SnNiO3 (R-3, rhombohedral) / DFT-HSE06 / largest local magnetic moment (spin contribution): 1.735 Bohr magnetons
15R-SiC, Zn_{Si} center (site 3 of 5), substitution level 1/35 / r2SCAN+D4 / theoretical largest energy gap near the Fermi level: 1.892 eV / theoretical occupied-unoccupied gap: 0.000 eV; vs lab value: undoped SiC (15R, R3m): band gap = 3.02 eV
MgBa, (101) surface slab, approx. thickness 12 Å, Sr instead of the outermost Ba / v2-sregTM / theoretical bandgap energy: 0.00 eV
Sn5Zn2MgO8 (Pmm2, orthorhombic) / DFT-HSE06 / harmonic average of the effective mass of holes over crystal directions: 1.476 m₀
NiTbMg (Cmcm, orthorhombic), (001) slab, film 3.9 angstroms in thickness / DFT-PBEsol / vacuum work function: 3.28 eV
ScPd2In2 (P-3m1), (0001) surface, 5.5 Å film / WC (remark: doubtful) / DOS within ~0.2 eV of E_F: 0.540 states/eV per atom
ordered Hg0.125Zn0.875S (P3m1, trigonal), Hg_{Zn}^{×} center (site 4 of 7), 48-atom supercell / LC-ωPBE / theoretical largest energy gap near the Fermi level: 7.290 eV / theoretical occupied-unoccupied gap: 7.290 eV
CuC2NH2Br (P-1, triclinic), isolated sheet, 1-layer / r2SCAN+D3(BJ) / conduction band minimum below the vacuum level: 3.68 eV